Calculated properties

We ran CHGNet 0.3.0 (machine-learned potential) on PdTe<sub>2</sub>(10-10) (P-3m1) (7.1 Å thin film) and found that its E<sub>surf</sub> is 0.2 J m-2.

We ran MEAM (force field) on Pt(110) (Fm-3m) (7.0 Å thin film) and found that its E<sub>surf</sub> is 2.1 J m-2. Experimentally, Pt (Fm-3m) has a mean surface energy of 2.28 J/m² (at the melting point).

We ran DFT (PBEsol) on Pt<sub>2</sub>CuAl<sub>6</sub>(10-10) (P-3m1) (14.3 Å thin film) (remark: doubtful: it includes the strain energy of another functional's geometry) and found that its E<sub>surf</sub> is 1.7 J m-2.

When In<sub>2</sub>GaAlAs<sub>3</sub>P(010) (Cm) (10.3 Å thin film) is calculated with r2SCAN+D3(BJ) (remark: doubtful: it includes the strain energy of another functional's geometry), the E<sub>surf</sub> is 0.8 J m-2.

We ran DFT (PBE) on WMoSi<sub>4</sub>(100) (C2/m) (4.1 Å thin film) and found that its E<sub>surf</sub> is 2.2 J m-2.

When the (111) surface of fluorite-type PtSn2 (Fm-3m) (3.7 Å film) is calculated with MACE-MPA-0 (machine-learned potential), the E<sub>surf</sub> is 0.5 J m-2.

We ran DFT (PBEsol) on the (100) surface of NaNO2 (Imm2) (7.1 Å film) and found that its E<sub>surf</sub> is 0.2 J m-2.

When CoSbS(001) (P2<sub>1</sub>3) (8.6 Å thin film) is calculated with DFT (PBEsol), the E<sub>surf</sub> is 1.1 J m-2.

When ThCr2Si2-type LaCo<sub>2</sub>P<sub>2</sub>(101) (7.1 Å thin film) is calculated with DFT (PBE) (remark: doubtful: it includes the strain energy of another functional's geometry), the E<sub>surf</sub> is 1.2 J m-2.

We ran DFT (PBE) on Zr<sub>4</sub>C<sub>3</sub>N(11-20) (R-3m) (6.6 Å thin film) and found that its E<sub>surf</sub> is 3.0 J m-2.

We ran DFT (r2SCAN) on Al<sub>2</sub>AsBi(11-20) (R3m) (8.4 Å thin film) (remark: doubtful: it includes the strain energy of another functional's geometry) and found that its E<sub>surf</sub> is 0.5 J m-2.

We ran DFT (PBEsol) on the (010) surface of Ni2GeSi (Pmn21) (5.3 Å film) and found that its E<sub>surf</sub> is 1.9 J m-2.

We ran DFT (PBEsol) on the (001) surface plane of lautite (CuAsS) (Pnma) (5.4 Å thin film) and found that its E<sub>surf</sub> is 0.9 J m-2.

We ran DFT (PBEsol) on the (100) surface of MnP-type CrP (Pnma) (8.0 Å film) (remark: doubtful: it includes the strain energy of another functional's geometry) and found that its E<sub>surf</sub> is 2.9 J m-2.

When KNa<sub>2</sub>Cl<sub>3</sub>(010) (Immm) (14.8 Å thin film) is calculated with PBE+D3 (remark: doubtful: it includes the strain energy of another functional's geometry), the E<sub>surf</sub> is 0.3 J m-2.

When the (11-20) surface of RuCo (R-3m) (7.7 Å film) is calculated with SevenNet-0 (machine-learned potential) (remark: not the ground state), the E<sub>surf</sub> is 2.7 J m-2.

When Zr<sub>2</sub>CN(110) (P4/mmm) (4.7 Å thin film) is calculated with AM05 (remark: doubtful: it includes the strain energy of another functional's geometry), the E<sub>surf</sub> is 1.8 J m-2.

We ran BLYP on GaAlAs<sub>2</sub>(11-20) (R3m) (10.0 Å thin film) (remark: doubtful: it includes the strain energy of another functional's geometry) and found that its E<sub>surf</sub> is 0.5 J m-2.

When the (010) surface of W2MoGe2Si4 (Imm2) (14.7 Å film) is calculated with PET-OMAD-S (machine-learned potential), the E<sub>surf</sub> is 2.4 J m-2.

We ran MACE-MPA-0 (machine-learned potential) on C54 TiGe<sub>2</sub>(001) (8.7 Å thin film) and found that its E<sub>surf</sub> is 1.4 J m-2.

When the (110) surface of Mn2FeNi (P4/mmm) (4.0 Å film) is calculated with MACE-MPA-0 (machine-learned potential), the E<sub>surf</sub> is 1.7 J m-2.

When Ta<sub>2</sub>NbN<sub>3</sub>(010) (Amm2) (4.4 Å thin film) is calculated with DFT (PBEsol), the E<sub>surf</sub> is 3.4 J m-2.

We ran PW91 on orthorhombic MoGe<sub>2</sub>(001) (4.3 Å thin film) (remark: doubtful: it includes the strain energy of another functional's geometry) and found that its E<sub>surf</sub> is 2.2 J m-2.

When the (010) surface of AuCuIn8 (C222) (18.3 Å film) is calculated with AM05 (remark: doubtful: it includes the strain energy of another functional's geometry), the E<sub>surf</sub> is 0.5 J m-2.

We ran DFT (PBEsol) on PtNiCu<sub>2</sub>(110) (Pmm2) (6.3 Å thin film) and found that its E<sub>surf</sub> is 1.8 J m-2.

We ran DFT (r2SCAN) on TiAl<sub>2</sub>(100) (Cmmm) (5.9 Å thin film) and found that its E<sub>surf</sub> is 1.9 J m-2.

When the (001) surface of MnWO4 (P2/c) (5.0 Å film) is calculated with MACE-MPA-0 (machine-learned potential), the E<sub>surf</sub> is 0.8 J m-2.

We ran DFT (r2SCAN) on the (100) surface of ThBi2 (P4/nmm) (4.5 Å film) and found that its E<sub>surf</sub> is 0.7 J m-2.

We ran DFT (PBEsol) on ZrTi<sub>2</sub>N<sub>3</sub>(110) (I4/mmm) (8.7 Å thin film) and found that its E<sub>surf</sub> is 1.5 J m-2.

We ran DFT (PBE) on the (11-20) surface of TaCu (P-6m2) (9.8 Å film) and found that its E<sub>surf</sub> is 1.9 J m-2.

We ran PET-MAD-S 1.6 (machine-learned potential) on wurtzite AlAs(10-10) (P6<sub>3</sub>mc) (10.4 Å thin film) and found that its E<sub>surf</sub> is 0.8 J m-2.

When Ba<sub>2</sub>Sb(100) (I4/mmm) (5.3 Å thin film) is calculated with DFT (LDA) (remark: doubtful: it includes the strain energy of another functional's geometry), the E<sub>surf</sub> is 0.6 J m-2.